Within HISS, Ag4Ca5Pd (101) (space group P4/mmm, no. 123) (slab thickness = 10.6 Å) is found to have a calculated band-gap energy of 0.00 eV.
Within HSE, BaO6RuV (11-20) (space group P312, no. 149) (slab thickness = 10.2 Å) (remark: not the ground state) is found to have a calculated band-gap energy of 2.10 eV.